First-principles data

- rutile germanium dioxide, antimony substituting for germanium adjacent to a missing germanium atom (Sb$_{\mathrm{Ge}}$–v$_{\mathrm{Ge}}$), charge -2, spin 1/2, about C1 symmetry, nucleus: Sb with 6 O at 1.86 to 2.04 Å, part of the defect, 4.44 Å from the atom with the most spin: PBEsol on HSE06 geometries (remark: the sign means little, as η is near 1) quadrupole coupling eQVzz/h of ¹²¹Sb -139 MHz